Compound & Space group & Functional & Remark & Formation energy [eV/atom] & experimental value \\
\hline
In2Si2O7 & C2/m & DFT (r2SCAN) & doubtful: it includes the strain energy of another functional's geometry & -2.54 & - \\
HfZr3C2N2 & Cmmm & optB88-vdW & - & -1.62 & - \\
B20 PtAl & - & PET-MAD-S 1.6 (machine-learned potential) & - & -1.11 & formation enthalpy = -47.95 kcal/mol (298 K) \\
In2AlAsSb2 & Imm2 & PET-OMAD-S (machine-learned potential) & - & -0.13 & - \\